formula  space group  system  theory  remark  result
GaN(10-10) surface with every topmost Ga capped by one NH2 and every topmost N by one H  -  C atom (in CO; bonded to O, and to N and Ga of the surface) of reacted CO (turned into CH2NO (with NH2 from the slab, on Ga)), areal coverage of 1.01 per square nanometer  r²SCAN on r²SCAN+rVV10 geometries  other products may be lower  initial-state Bader charge of C (no core hole) 1.13 e
pristine C54 TiSi2(001)  -  C atom (in CF; bonded to F, and to 2 Si and 2 Ti of the surface) of reacted CF2 (split into CF (on Si and Ti) and F (on Ti)), areal coverage of 0.64 per square nanometer  r²SCAN on r²SCAN+rVV10 geometries  the thin slab distorts; the surface is metastable, as it has a lower form; other products may be lower  initial-state Bader charge of C (no core hole) -1.28 e; Bader charge on core-ionised C, counting the hole's positive charge -1.28 e; ΔN_Bader of the adsorbate (core-hole state minus ground state, overestimates charge transfer) 0.73
bare TiN(100)  -  C atom (bonded to 3 H and N; one of 8 alike) of intact adsorbed Sn(NMe2)4, coverage 0.86 per nm²  r²SCAN on r²SCAN+rVV10 geometries  at best metastable, as a reacted form is lower; the hole is probably overscreened in this small cell  Bader charge on core-ionised C, counting the hole's positive charge -0.81 e; ΔN_Bader of the adsorbate (core-hole state minus ground state, overestimates charge transfer) 0.63
hydroxylated monoclinic HfO2(-111) surface (2.3 terminal OH/nm², 2.3 bridging OH/nm²)  -  C atom (bonded to 3 H and C; one of 8 alike) of intact adsorbed Ti(OiPr)4, areal coverage of 0.57 per square nanometer  r²SCAN on r²SCAN+rVV10 geometries  -  initial-state Bader charge of C (no core hole) -0.03 e; Bader charge on core-ionised C, counting the hole's positive charge -1.10 e; ΔN_Bader of the adsorbate (core-hole state minus ground state, overestimates charge transfer) 0.12; max–min spread in initial-state C 1s chemical shifts among like atoms 0.52 eV
SiO2(101) (α-cristobalite, single SiOH: 4.9 nm⁻²)  -  C atom (in C4H10GaO3; bonded to 2 H, O and C) of the adsorbed product of the step O-GaEt2* + O3 → O-GaEt(OOOEt)* (earlier: GaEt3 binds at O-H and loses Et as C2H6), areal coverage of 0.61 per square nanometer  r²SCAN on r²SCAN+rVV10 geometries  the product may have lower forms  initial-state Bader charge of C (no core hole) 0.47 e; Bader charge on core-ionised C, counting the hole's positive charge -0.64 e; ΔN_Bader of the adsorbate (core-hole state minus ground state, overestimates charge transfer) 0.07
adsorbate-free β-Si3N4(0001)  -  C atom (bonded to O and Mo, and to N of the surface; one of 2 alike) of intact adsorbed Mo(CO)6, areal coverage of 0.67 per square nanometer  r²SCAN on r²SCAN+rVV10 geometries  the surface is metastable, as it has a lower form; at best metastable, as a reacted form is lower; less sure, as electrons probably drifted into a level that the hole pulls down  Bader charge on core-ionised C, counting the hole's positive charge 0.01 e; ΔN_Bader of the adsorbate (core-hole state minus ground state, overestimates charge transfer) 1.04
clean InP(110) surface  -  C atom (in C2H6In; bonded to 3 H and In; C-In 2.17 Å) of the adsorbed product of the step InMe3 → InMe2* + Me*, areal coverage of 0.68 per square nanometer  r²SCAN on r²SCAN+rVV10 geometries  the product may have lower forms  initial-state Bader charge of C (no core hole) -0.35 e; Bader charge on core-ionised C, counting the hole's positive charge -1.22 e; ΔN_Bader of the adsorbate (core-hole state minus ground state, overestimates charge transfer) 0.28
bare monoclinic-phase ZrO2 (-111) substrate  -  C atom (bonded to 3 H and C) of intact adsorbed EtCOOH, areal coverage of 0.75 per square nanometer  r²SCAN on r²SCAN+rVV10 geometries  at best metastable, as a reacted form is lower; a bond of the surface opens  initial-state Bader charge of C (no core hole) 0.04 e; Bader charge on core-ionised C, counting the hole's positive charge -1.12 e; ΔN_Bader of the adsorbate (core-hole state minus ground state, overestimates charge transfer) 0.14
α-Al2O3(0001) with mixed termination after chlorination, 5.1 terminal Cl and 5.1 bridging OH per square nanometre  -  C atom (in C4H12NSi; bonded to 3 H and C; one of 2 alike) of the adsorbed product of the step O-H* + SiH2(NEt2)2 → O-SiH2(NEt2)* + HNEt2, areal coverage of 0.73 per square nanometer  r²SCAN on r²SCAN+rVV10 geometries  the product may have lower forms  initial-state Bader charge of C (no core hole) 0.07 e; Bader charge on core-ionised C, counting the hole's positive charge -1.09 e; ΔN_Bader of the adsorbate (core-hole state minus ground state, overestimates charge transfer) 0.12; max–min spread in initial-state C 1s chemical shifts among like atoms 0.19 eV
O(2×2)/Ru(0001) surface with hcp-site O at 1/4 ML coverage  -  C atom (bonded to 3 H and C; one of 2 alike) of intact adsorbed Hf(MeCp)2Me(OMe), areal coverage of 0.57 per square nanometer  r²SCAN on r²SCAN+rVV10 geometries  at best metastable, as a reacted form is lower  initial-state Bader charge of C (no core hole) -0.05 e; Bader charge on core-ionised C, counting the hole's positive charge -1.13 e; ΔN_Bader of the adsorbate (core-hole state minus ground state, overestimates charge transfer) 0.42
bare Cu(111)  -  C atom (in C10H14CuO4; bonded to H and 2 C, and to Cu of the surface) of the adsorbed product of the step Cu(acac)2 → Cu(acac)* + acac*, coverage 1.14 per nm²  r²SCAN on r²SCAN+rVV10 geometries  the product may have lower forms  initial-state Bader charge of C (no core hole) -0.15 e; Bader charge on core-ionised C, counting the hole's positive charge -1.23 e; ΔN_Bader of the adsorbate (core-hole state minus ground state, overestimates charge transfer) 0.65
4H-SiC  -  defect pair of a phosphorus-on-silicon substitution and a gallium-on-silicon substitution, 4H polytype, charge 0, on the Si site with 4 C at 1.89 to 1.90 Å and the Si site with 4 C at 1.88 to 1.89 Å, atom: C with 1 P at 1.78 Å, 2 Si at 1.88 Å and 1 Ga at 2.03 Å, 1.8 Å from the defect  DFT (r2SCAN)  -  ground-state partial charge on carbon from Bader analysis -2.36 e; defect-induced change in the Bader charge on carbon 0.41 e
Zr  P63/mmc  interstitial C, most stable site, C next to 6 Zr  DFT (r2SCAN)  -  C Bader charge -2.23 e; volume of the C atom's Bader basin 13.8 Å3